DFT results

Formula & Space group & Theory & Result \\
\hline
Y2Ir4InSi3 & P-4m2 & r2SCAN meta-GGA & electron occupation of the 4d subshell per yttrium atom 2.0; mean energy of the filled yttrium 4d states measured from the Fermi level -2.94 eV; electron occupation of the 5d subshell per iridium atom 8.1; mean energy of the filled iridium 5d states measured from the Fermi level -3.22 eV; electron occupation of the 5s subshell per indium atom 1.1; mean energy of the filled indium 5s states measured from the Fermi level -6.83 eV \\
magnesium rhodium germanide (Mg$_2$Rh$_2$Ge) & P4/mbm & r2SCAN meta-GGA & electron occupation of the 4d subshell per rhodium atom 8.7; mean energy of the filled rhodium 4d states measured from the Fermi level -2.95 eV; electron occupation of the 4s subshell per germanium atom 1.5; mean energy of the filled germanium 4s states measured from the Fermi level -9.80 eV; electron occupation of the 4p subshell per germanium atom 3.1; mean energy of the filled germanium 4p states measured from the Fermi level -4.24 eV \\
rubidium antimonide (RbSb$_2$) & C2/m & r²SCAN+rVV10 & electron occupation of the 4p subshell per rubidium atom 6.0; barycentre of the filled part of the Rb 4p band referenced to the valence band edge E$_v$ -12.32 eV; electron occupation of the 5s subshell per antimony atom 1.7; barycentre of the filled part of the Sb 5s band referenced to the valence band edge E$_v$ -9.19 eV; electron occupation of the 5p subshell per antimony atom 3.5; barycentre of the filled part of the Sb 5p band referenced to the valence band edge E$_v$ -2.57 eV \\
bismuth vanadium oxide (Bi$_4$V$_2$O$_{11}$) & P2$_1$ & r2SCAN meta-GGA & electron occupation of the 6s subshell per bismuth atom 1.7; barycentre of the filled part of the Bi 6s band referenced to the valence band edge E$_v$ -7.87 eV; electron occupation of the 6p subshell per bismuth atom 1.3; barycentre of the filled part of the Bi 6p band referenced to the valence band edge E$_v$ -3.28 eV; electron occupation of the 3d subshell per vanadium atom 3.0; barycentre of the filled part of the V 3d band referenced to the valence band edge E$_v$ -3.52 eV \\